Simulation summary

Nb2Ru3Ge2 (R3m) / vdW-DF2 (remark: doubtful: it includes the strain energy of another functional's geometry) / formation energy: -0.2 eV/atom
monoclinic LaAlSe2 (Pm, No. 6) / DFT-PBEsol / formation energy: -1.4 eV/atom
BaSr2TeSeS (P1), 1 + 1 superlattice / DFT-PBEsol / formation energy: -2.0 eV/atom
Fe3CoPdPt (P2/m), 1 + 1 superlattice / DFT (r2SCAN) (remark: doubtful: it includes the strain energy of another functional's geometry) / formation energy: -0.2 eV/atom
cubic BaSrFeRuO6 (F-43m, No. 216), (1+1) SL / LAK (remark: not the ground state; doubtful: it includes the strain energy of another functional's geometry) / formation energy: -2.3 eV/atom
orthorhombic NdCo2Cd (Pmma, No. 51) / PET-OMat-S (machine-learned potential) / formation energy: -0.1 eV/atom
hexagonal CoPd3 (P6_3/mmc, No. 194) / hybrid DFT (HSE06) (remark: doubtful: it includes the strain energy of another functional's geometry) / formation energy: -0.1 eV/atom
orthorhombic CuIrAl10 (Pmmm, No. 47), (1+1) SL / SCAN (remark: doubtful: it includes the strain energy of another functional's geometry) / formation energy: -0.3 eV/atom